Computed values

crystal	system	method	remark	initial-state O 1s core-level binding energy shift relative to the O average in the defect-free film [eV]	initial-state oxygen 1s core-electron binding energy minus that of the same atom without the defect [eV]
amorphous InGaZnO4 with a low mass density of 5.24 g cm⁻³	O atom (bonded to 1 In, 1 Ga and 1 Zn; 3.90 Å from the defect) at an O vacancy holding one H (charge +1; as H on metal; the missing O was bonded to 2 In and 2 Zn; nearest metals Zn at 1.7 Å, In at 2.3 Å, Zn at 2.4 Å, In at 2.8 Å and Zn at 4.3 Å)	r²SCAN	not checked against measurements; a learned potential made the glass; includes a lasting rearrangement of the glass; without the cell's charged background, about 0.2 eV higher per unit of positive charge; with the core hole its sign may differ	-0.39	-1.02